First-principles data

a-SiO$_2$ (4.1 OH/nm²), reaction C6H15OSi* + H* → C6H16OSi at a full inhibitor layer of (tert-butyl)(dimethylamino)dimethylsilane (bound by SiMe2(tBu)(NMe2) + H* → SiC6H15* + C2H7N; 2.1 per nm²), 1.45 nm² cell by optB88-vdW//r2SCAN+rVV10 (remark: r2SCAN+rVV10 missed its lab check on layers' densities and losses; one patch of a glass that a learned potential made; the slab has a lower form) => reaction energy after desorption of the gaseous product 2.57 eV